Within PBE+D3(BJ), a neutral S vacancy in ZrSSe [P-6m2] (24-atom cell) is found to have a density of states within about 0.4 eV of the Fermi level of 0.278 states/eV per atom.

AgGaOS [Pmm2] was studied in PBE+D3(BJ) (remark: doubtful), where its density of states within about 0.4 eV of the Fermi level equals 0.102 states/eV per atom.

A neutral Nb-site vacancy (VNb) (next to 6 Br) in BrNbP [P-6m2] (-0.75% biaxial strain in the (0001) plane, 24-atom supercell) was studied in LDA, where its density of states within about 0.4 eV of the Fermi level equals 0.616 states/eV per atom.

A neutral Te vacancy in PtTe2 [P-3m1] (27-atom cell) was studied in PBEsol (remark: doubtful), where its density of states within about 0.4 eV of the Fermi level equals 0.422 states/eV per atom.

A 2D slab of NbSe2 (niobium diselenide) (biaxial strain ε_∥ = +2.4%) was studied in optB88-vdW (remark: doubtful), where its density of states within about 0.4 eV of the Fermi level equals 0.728 states/eV per atom.

NbS8W3 [Pmm2] was studied in r2SCAN, where its density of states within about 0.4 eV of the Fermi level equals 0.216 states/eV per atom.

A neutral Ga-site vacancy (VGa) in θ-CuGa2 (calculated in a cell of 24 atoms) was studied in LDA, where its density of states within about 0.4 eV of the Fermi level equals 0.309 states/eV per atom.

A vanadium-for-Ti substitution in C54 titanium disilicide [Fddd] (doped with 25% vanadium) was studied in PBEsol, where its density of states within about 0.4 eV of the Fermi level equals 0.317 states/eV per atom.

Within PBEsol, GePd4Si3 [Pm] is found to have a density of states within about 0.4 eV of the Fermi level of 0.262 states/eV per atom.

C3Ge3Si5Sn [P3m1] was studied in PBE, where its density of states within about 0.4 eV of the Fermi level equals 0.123 states/eV per atom.

Within PBE, a Ge-for-Si substitution (GeSi) in LiRh2Si2 [P4/mbm] (1 out of 12) is found to have a density of states within about 0.4 eV of the Fermi level of 0.271 states/eV per atom.

WReO6 [P4/mmm] was studied in rVV10, where its density of states within about 0.4 eV of the Fermi level equals 0.175 states/eV per atom.

Within WC, a Pd-for-Pt substitution (PdPt) (5-fold site) in MoPt2Si3 [Pmc21] (doped with 25% palladium) is found to have a density of states within about 0.4 eV of the Fermi level of 0.215 states/eV per atom.

A Cl-for-Se substitution (ClSe) in TaSe2 (tantalum diselenide) [P63/mmc] (1 out of 16) was studied in PBE+D3(BJ), where its density of states within about 0.4 eV of the Fermi level equals 0.565 states/eV per atom.

Within LDA, a neutral N-site vacancy (VN) in AlAsGaN [P3m1] (calculated in a cell of 36 atoms) is found to have a density of states within about 0.4 eV of the Fermi level of 0.203 states/eV per atom.

Within MS2, Al8LaY3 [P-4m2] is found to have a density of states within about 0.4 eV of the Fermi level of 0.496 states/eV per atom.

Ti2FeCo [P4/mmm] was studied in LDA, where its density of states within about 0.4 eV of the Fermi level equals 0.899 states/eV per atom and its largest spin moment on one atom equals 0.000 μB.

Within vdW-DF-cx, an In-for-Ge substitution (InGe) (next to 5 Ge and 5 W) in GeSiW [Amm2] (1 out of 8) is found to have a density of states within about 0.4 eV of the Fermi level of 0.235 states/eV per atom.

Within r2SCAN, a neutral Co-on-S antisite (CoS) (4-fold site) in Co9S8 (nonacobalt octasulfide) [I4/mmm] (calculated in a cell of 34 atoms) is found to have a density of states within about 0.4 eV of the Fermi level of 0.438 states/eV per atom, a spin polarisation near the Fermi level of 8.94 %, a net spin moment of the cell of 5.476 μB and a largest spin moment on one atom of 2.212 μB.

A Pb-for-Hf substitution (PbHf) (site 2 of 2) in Hf2N5TiZr2 [R3m] (1 out of 8) was studied in LDA, where its density of states within about 0.4 eV of the Fermi level equals 0.314 states/eV per atom.

C3GePb3Sn [Pmm2] was studied in PBEsol, where its density of states within about 0.4 eV of the Fermi level equals 0.190 states/eV per atom.

Within optB88-vdW, NbH (niobium monohydride) [I4/mmm] is found to have a density of states within about 0.4 eV of the Fermi level of 0.523 states/eV per atom.

Within AM05, a B-for-N substitution (BN) in delta-titanium mononitride (1 out of 16) is found to have a density of states within about 0.4 eV of the Fermi level of 0.407 states/eV per atom.

NbSi4TiZr2 [Pm] was studied in PW91, where its density of states within about 0.4 eV of the Fermi level equals 0.436 states/eV per atom.

Within PBE+D3(BJ), a neutral Se-on-Pt antisite (SePt) in 1T-platinum diselenide (-1.5% biaxial strain in the (0001) plane, 27-atom supercell) is found to have a density of states within about 0.4 eV of the Fermi level of 0.261 states/eV per atom.

An Al-for-Pt substitution (AlPt) in NiPd2PtSi2 [P-4m2] (1 out of 4) was studied in BLYP, where its density of states within about 0.4 eV of the Fermi level equals 0.483 states/eV per atom.

Within PBE, TlBPAs [R3m] is found to have a density of states within about 0.4 eV of the Fermi level of 0.157 states/eV per atom.

As at a substitutional site (AsSn) in bct tin [I4/mmm] (1 out of 32) was studied in r2SCAN, where its density of states within about 0.4 eV of the Fermi level equals 0.448 states/eV per atom.

Within rev-vdW-DF2, AlC2Ta3 MAX phase is found to have a density of states within about 0.4 eV of the Fermi level of 0.195 states/eV per atom.

Ge2Ni3Pt3Si [Pm] was studied in PBEsol, where its density of states within about 0.4 eV of the Fermi level equals 0.275 states/eV per atom.

Within r2SCAN, a neutral N-on-C antisite in Hf4CN3 [Pm-3m] (32-atom cell) is found to have a density of states within about 0.4 eV of the Fermi level of 0.276 states/eV per atom.

Within optB86b-vdW, a Ta-for-Sc substitution (TaSc) in B2 AgSc [Pm-3m] (1 out of 16) is found to have a density of states within about 0.4 eV of the Fermi level of 1.043 states/eV per atom.